First-principles data

With DFT-PBEsol, we obtain for Fe$_{5}$Ga$_{2}$Pb in I4/mmm, No. 139 a density of states within about 0.2 eV of the Fermi level of 0.896 states/eV per atom, a spin polarisation near the Fermi level of -43.82 % and a largest spin moment on one atom of 2.643 μB.
Calculations on YCo in Cmcm, No. 63 (under uniaxial strain of -3% in the [100] direction, other dimensions fixed) with DFT (LDA) yield a density of states within about 0.2 eV of the Fermi level of 0.968 states/eV per atom and a mean Fermi velocity of 1.742 10⁵ m/s.
Calculations on SrPtCu$_{4}$ in P$\bar{6}$m2, No. 187 with TM yield a density of states within about 0.2 eV of the Fermi level of 0.300 states/eV per atom.
With DFT-PBEsol, we obtain for Mn3CoNi4 in I4/mmm a density of states within about 0.2 eV of the Fermi level of 1.320 states/eV per atom, a spin polarisation near the Fermi level of 5.10 % and a largest spin moment on one atom of 2.660 μB.
With DFT (LDA), we obtain for ruthenium in Pm$\bar{3}$n, No. 223 a density of states within about 0.2 eV of the Fermi level of 1.298 states/eV per atom.
Calculations on Hf8Mo in I4/mmm (on the lattice of Ta8Mo) with DFT-PBEsol yield a density of states within about 0.2 eV of the Fermi level of 1.226 states/eV per atom, an elastic constant C11 of 146.2 GPa, an elastic constant C12 of 249.3 GPa, an elastic constant C13 of 184.2 GPa, an elastic constant C33 of 223.9 GPa and an elastic constant C44 of 67.73 GPa.
Calculations on Mn2Al3Ga3 in C222 (+1.2% biaxial strain in the (001) plane) with DFT-PBEsol yield a density of states within about 0.2 eV of the Fermi level of 0.369 states/eV per atom, a spin polarisation near the Fermi level of 51.83 %, a largest spin moment on one atom of 2.024 μB and a mean in-plane stress, positive in tension of 2.693 GPa.
With DFT-r2SCAN, we obtain for Mo$_{5}$Al$_{2}$C$_{3}$ in R$\bar{3}$m, No. 166 a density of states within about 0.2 eV of the Fermi level of 0.636 states/eV per atom.
With PBEsol+D3(BJ), we obtain for Ba2Mg4GaSn3 in P-4m2 a density of states within about 0.2 eV of the Fermi level of 0.388 states/eV per atom.
Calculations on Cd5S2Se2Te in C2/m with DFT-HSE06 yield a density of states within about 0.2 eV of the Fermi level of 0.055 states/eV per atom.
Calculations on MnFe$_{4}$Co$_{2}$Ni in I4/mmm, No. 139 with DFT-PBEsol yield a density of states within about 0.2 eV of the Fermi level of 1.064 states/eV per atom, a spin polarisation near the Fermi level of -27.27 %, a largest spin moment on one atom of 2.559 μB, a magnetocrystalline anisotropy (positive for an easy axis) of 0.019 meV/atom, a magnetocrystalline anisotropy per volume (positive for an easy axis) of 0.272 MJ/m³ and an orbital moment of the most magnetic element of 0.053 μB.
Calculations on MgZr$_{4}$N$_{5}$ in Immm, No. 71 ((001) biaxial strain, ε$_{∥}$ = +3%, ε$_{⊥}$ = 0) with DFT-r2SCAN yield a density of states within about 0.2 eV of the Fermi level of 0.259 states/eV per atom, an energy relative to the unstrained cell of 36.76 meV/atom and a mean in-plane stress, positive in tension of 15.57 GPa.
Calculations on LaRhGa4Si2 in P4/mmm (on the lattice of LaRhAl4Si2) with DFT-HSE06 yield a density of states within about 0.2 eV of the Fermi level of 0.233 states/eV per atom, a shear modulus (Hill average) of 36.02 GPa, a Young's modulus (Hill average) of 97.11 GPa, an elastic constant C11 of 150.8 GPa, an elastic constant C12 of 90.42 GPa and an elastic constant C13 of 81.11 GPa.
Calculations on Ag$_{8}$Ni in I4/mmm, No. 139 with DFT-PBEsol yield a density of states within about 0.2 eV of the Fermi level of 0.335 states/eV per atom.
Calculations on LaRu$_{2}$Ge in Cmcm, No. 63 with vdW-DF-cx yield a density of states within about 0.2 eV of the Fermi level of 0.688 states/eV per atom.
With DFT-r2SCAN, we obtain for UCoAl in P$\bar{6}$2m, No. 189 (+2.25% isotropic strain within the (0001) plane) (remark: doubtful) a density of states within about 0.2 eV of the Fermi level of 0.719 states/eV per atom and a spin polarisation near the Fermi level of 2.84 %.